Compound	Space group	Functional	Remark	Formation energy [eV atom⁻¹]
Cs4RbKP2	P-62m	hybrid DFT (HSE06)	-	-0.17
FeTl5Cd	Ama2	SevenNet-l3i5 (machine-learned potential)	doubtful: it relaxed to a cell whose proportions differ from the given one's by over 8%	0.25
HfZrTaSe6	P3m1	DFT (LDA)	doubtful: it includes the strain energy of another functional's geometry	-1.15
AcInOSe2	P4/nmm	MS2	doubtful: it includes the strain energy of another functional's geometry	-1.89
HfNb3N2	P4mm	PET-OMat-S (machine-learned potential)	-	-0.93
MgLi2SiTe4	I-42m	DFT (r2SCAN)	-	-0.75
SnPt2SeS2	C2/m	PET-OMat-S (machine-learned potential)	-	-0.42
HgBr3	C2	DFT (PBEsol)	-	-0.48
Hf4RuRh	P4/mmm	WC	-	-0.56
CrFe2Si3	Cmmm	DFT (PBEsol)	-	-0.28
BaAl2ZrO6	R32	DFT (LDA)	doubtful: it includes the strain energy of another functional's geometry	-3.28
HfRuFeGe	F-43m	SCAN+rVV10	-	-0.57